DFT results

rev-vdW-DF2 gives the band of the O-H stretch of OH bonded to Hf (the 2nd highest in wavenumber of 3 such; one mode per cell) at the reacting site before the step Hf-O-H* + SiMe3(NMe2) → Hf-O-SiMe3* + HNMe2 (earlier: HfCl4 binds at O-H and loses Cl as HCl, then H2O replaces the grafted group's Cl with OH, releasing HCl (three times)) on α-cristobalite SiO2(101) with 4.9 single silanols per nm² (1.6 nm² cell) (remark: not checked against measurements) an infrared intensity per cell for polarization perpendicular to the surface of 0.7 km/mol.